First-principles data

Task: estimate the DD-PBE0 on HSE06 geometries result for the boron interstitial in monoclinic HfO2 (charge +2, spin 1/2, about C1 symmetry, nucleus: Hf with 7 O at 2.01 to 2.32 Å, 4.5 Å from the atom with the most spin) (remark: this charge is never the stable one; the isotropic part lacks core polarization).
Answer: isotropic ¹⁷⁷Hf hyperfine coupling a 25.3 MHz and axial ¹⁷⁷Hf hyperfine coupling b (A∥ = a + 2b) 1.09 MHz